With G0W0@r2SCAN, we obtain for Cu12Al17 (I-43m) (start: r²SCAN) a G0W0 electron lifetime at 2 eV of 12.8 fs, a λ_IMFP of electrons at an energy of 2 eV (G0W0) of 7.0 nm, a τh at 2 eV (G₀W₀) of 13.1 fs, a hot-hole inelastic mean free path λh at 2 eV from one-shot GW of 6.0 nm and a λ_IMFP of electrons at an energy of 5 eV (G0W0) of 1.9 nm.

Calculations on GePS (Pnma) with r²SCAN yield a bulk modulus B of 33 GPa.

With HSE, we obtain for ScOF (P-6m2) a calculated energy band gap of 5.62 eV.

With full matrix elements in PBEsol, on HSE06's bands, we obtain for ZnBeTe2 (I-42d) (carriers: holes) a mobility of holes computed using the full matrix elements of 250 cm²/(V s).

With r²SCAN, we obtain for Zr2TaBeB5 (P3m1) a mean atomic volume of 10.2 A^3/atom.

Calculations on the (01-12) surface of Pb2LuTaO6 (R3) with r²SCAN yield a specific surface energy of 0.85 J/m^2.

Calculations on ordered In2Te3.5Se1.5 (Pm) with r2SCAN+rVV10 yield a shear modulus G of 11 GPa and a Young's modulus E of 29 GPa.

With r2SCAN+rVV10, we obtain for Tl4Ge7S3 (P-3m1) a mean atomic volume of 26.1 A^3/atom.